DFT results

- near-interface Si-O bond (regular, non-defective) in the SiO2/Si0.5Ge0.5(001) stack, Si0.5Ge0.5 strained to Si, 0.8 Å into the amorphous SiO2 from interface 1, total charge 0, reaction: among the atoms of Si-O + H2O, a step that breaks O-H and forms Si-O, Si-O and O-H: r2SCAN (remark: one path at one site in one model; a more direct path may be much lower; not checked against measurements) energy at the top of the minimum-energy path relative to the unreacted neutral site and isolated H2O 1.89 eV